First-principles data

crystal  system  theory  remark  result
amorphous InGaZnO4 with a surface OH concentration of 6.9 per nm²  reaction O-GaEt2* + H2O → O-GaEt(OH)* + C2H6 (co-reactant's ligand exchange; following O-H* + GaEt3 → O-GaEt2* + C2H6; the grafted Ga is bonded to two O of the surface), surface supercell of 1.16 nm²  HSE06-D3(BJ)//r²SCAN+rVV10  not checked against measurements; one patch of a glass that a learned potential made  reaction energy ΔE, separated reactants → separated products -0.80 eV; energy of the separated products relative to the separated reactants, at the best site found -1.00 eV; energy change from separated reactants to products still adsorbed on the surface -1.08 eV; energy of desorption of the gaseous product 0.27 eV
bare α-quartz SiO2(0001), closed by siloxane bridges  band of the antisymmetric Si-O stretch of O bonded to Hf and two Si (the lower in wavenumber of 2 such; one mode per cell) at the reacting site after the step HfCl4 → HfCl3* + Cl*, 1.4 nm² cell  PBEsol  the product may have lower forms  avg. bond length (stretching bonds) 1.638 angstrom